Computed values

At the r2SCAN meta-GGA level, LiBF4 (lithium tetrafluoroborate) in #141 shows a static dielectric constant κ of 18.
At the r2SCAN meta-GGA level, NaSbN2 in R-3m shows a magnetization M of 0.0 μB/atom.
At the r2SCAN, for the best-conducting or the mean polarisation level, Mg2RuZn in #225 shows an energy of the lowest-lying plasmon mode for the most conducting or the mean polarization of 14.09 eV.
According to a calculation of effective masses (r2SCAN on HSE06+D3's structure, without spin-orbit coupling), CuIn3S5 in #21 has a mean hole effective mass mh* of 1.57 mₑ, an electron effective mass for density of states calculations of 0.19 mₑ, an electron effective mass in the lightest direction of 0.20 mₑ, an electron effective mass in the heaviest direction of 0.22 mₑ, a vertical energy gap from the conduction band edge to the next band up of 1.48 eV and a hole density-of-states effective mass of 3.96 mₑ.
According to GGA-PBEsol, YPt5P in P4/mmm has an electron-phonon resistivity at room temperature along the direction of highest conductivity of 15.41 μΩ-cm, a ρ_max/ρ_min over crystal directions of 1.21, a phonon-limited electrical resistivity at 77 K from the Ziman formula of 2.91 μΩ-cm, a temperature coefficient of the phonon-limited resistivity at room temperature of 0.36 % per K, a τ_Drude(300 K) of 25.1 fs and a PBEsol plasma energy of 3.34 eV.
According to r2SCAN, from the optical spectrum, PdZnZr4 in #65 has a Drude plasma frequency of 2.97 eV.
According to r2SCAN meta-GGA, elpasolite BiCs2F6Na has an E_form of -2.9 eV per atom.
According to PBEsol, harmonic, SrMgBiH in P-3m1 (element: Sr) has a minimum PBEsol ω_opt at Γ (< 0 if imaginary) of 50 cm⁻¹, a highest Γ-point phonon frequency without LO-TO splitting (PBEsol) of 1170 cm⁻¹, a lowest phonon frequency at cell-doubling q-points (PBEsol, negative if imaginary) of 22 cm⁻¹, a GGA-PBEsol frequency of the leading phonon instability (negative, 0 if absent) of 0 cm⁻¹, an ω_max (PBEsol phonons) of 1195 cm⁻¹ and an average phonon frequency (PBEsol) of 280 cm⁻¹.
According to linear response in PBEsol, AuNaSi in #44 has an electron-phonon coupling constant λ of 0.31.
According to r2SCAN meta-GGA, Cs2O3RbSb in #198 (temperature: 300) has a κL along the highest-κ direction at room temperature (r2SCAN, BTE) of 0.68 W m-1 K-1, a lattice contribution to the thermal conductivity at room temperature (directional average, single isotope per element, r2SCAN + BTE) of 0.68 W m-1 K-1, a four-phonon scattering rate of heat-carrying phonons normalized to their total rate at room temperature (Boltzmann equation, r2SCAN functional) of 20 % and a Λ50 at room temperature (phonon BTE, r2SCAN) of 15.8 nm.
According to r2SCAN meta-GGA, AlB2 (aluminum diboride) in #191 has an inverse absorption coefficient α⁻¹ at 30.4 nm from time-dependent density functional theory of 75.4 nm, an inverse absorption coefficient α⁻¹ at 58.4 nm from time-dependent density functional theory of 11.5 nm, a TDDFT reflectance at 30.4 nm of 0.76 % and a TDDFT reflectance at 58.4 nm of 31.8 %.
At the r2SCAN meta-GGA level, Fe3AuN in Pm-3m shows a maximum on-site magnetic moment of 2.58 Bohr magnetons, a μ0M of 1.62 T, an abs((N_↑ − N_↓)/(N_↑ + N_↓)) at EF of 71 % and an energy gain of the FM state over the most stable alternative spin configuration of 14 meV per magnetic atom.
According to r2SCAN meta-GGA, Sb2Se5SrTl2 in #160 has a magnetization M of 0.0 μB/atom.
According to r2SCAN meta-GGA, GeHg2Se4 in #82 has an electronic contribution to the dielectric constant from r2SCAN of 9.43.
At the GGA-PBEsol level, AuBaSn3 in #107 shows a 300 K nanowire resistivity for a square cross section 8 nm on a side of 31.8 μΩ-cm.
According to r2SCAN+rVV10, AgBrHgTe in #55 has an E_form of -0.3 eV per atom.
According to r2SCAN meta-GGA, AgAsCl2Hg2 in #122 has an E_form of -0.4 eV per atom.
According to r2SCAN meta-GGA, TbTl in #63 has a crystallographic density Dx of 10.59 g/cm^3 and a N(EF) of 0.76 per eV per atom.
At the r2SCAN meta-GGA level, DySbOS2 in Pmn21 shows a volume of 21 Å³/atom.
At the a calculation of effective masses (r2SCAN on HSE06's structure, without spin-orbit coupling) level, CsO2Y in #194 shows a mh* along the lightest direction of 0.99 mₑ, a highest hole effective mass in any crystal direction of 3.42 mₑ, an energy separation between the highest and second-highest valence bands at the VBM k-point of 0.19 eV, a smallest splitting between the lowest and next conduction bands near the conduction band minimum of 0.32 eV, a smallest energy separation to the next band among states near the valence band maximum of 0.09 eV and an abs(Ec↑ − Ec↓) of 0.00 eV.
At the r2SCAN meta-GGA level, CuHoS2 in #62 shows a crystallographic density Dx of 5.96 g/cm^3 and a ΔE vs. competing phases of -10 meV atom⁻¹.
According to r2SCAN+rVV10, UV2O8 (uranyl metavanadate) in #12 has a static dielectric constant κ of 68.
According to PET-MAD, in a cluster expansion on structures that the potential relaxed and DFT didn't, Al2LaZn2 in #139 (pair: Al Zn) (remark: or higher) has a temperature at which the structure becomes fully disordered in a cluster expansion trained on machine-learning potential energies of 4000 K.
According to r2SCAN+rVV10, BNH2 in R3m has a crystallographic density Dx of 1.82 g/cm^3, a ΔE vs. competing phases of 38 meV atom⁻¹ and an atomisation energy per atom of 4.61 eV per atom. When BNH2 (tetragonal, P41212) is measured, the density is 1.115 g/cm³ (115 K, calculated from lattice parameters).